Computed values

crystal; symmetry; functional; result
PdCuAuIn; F-43m; r²SCAN; N(EF) with SOC 0.31 per eV per atom
GdPdAl; P-62m; r²SCAN; "CIE 1976 lightness 76; CIELAB a* 0.00; CIELAB b* (+ yellow, − blue) 4; CIELAB chroma C* 4"
NaGeS2; P2/m; r²SCAN; volume per atom 24 Å³ per atom
MgB₂C₂; Cmce; r²SCAN; "shear modulus 112 GPa; Young's modulus E 274 GPa; Poisson's ratio 0.22; crystal density 2.44 g/cm^3; bulk modulus 144 GPa; elastic anisotropy index Aᵁ 5.3"
Zr₂Co₂₁B₆; Fm-3m; r²SCAN; "zirconium electric field gradient (Vzz) 0.00 ×10²¹ V/m²; boron electric field gradient (Vzz) 0.31 ×10²¹ V/m²; ηQ(B) 0.00; magnitude of the B quadrupole coupling constant 0.304 MHz; frequency of the uppermost B NQR line 0.152 MHz"
Ti₂RuB₂; P4/mbm; r²SCAN; E_f -1.0 eV/atom
RbNiInCl₆; P312; r2SCAN+U+rVV10; volume per atom 28 Å³ per atom
Zn₄OF₆; P6₃mc; r²SCAN; "distance to the convex hull 94 meV atom⁻¹; cohesive energy 3.60 eV/atom; crystal density 5.72 g/cm^3"
ZrPd7Al2; I4/mmm; r²SCAN; "mean Bader charge on zirconium atoms 1.82 e; mean Bader charge on palladium atoms -0.82 e; mean Bader charge on aluminum atoms 1.97 e"
RaAsH; R3m; r2SCAN+rVV10; average electron effective mass 0.46 m₀
Ni₆In₂C; P4/mmm; r²SCAN; volume per atom 12 Å³ per atom
Fe₂HfSi; Fm-3m; r²SCAN; "average Bader volume of Fe 12.4 Å3; average Bader volume of Hf 11.6 Å3; average Bader volume of Si 13.7 Å3"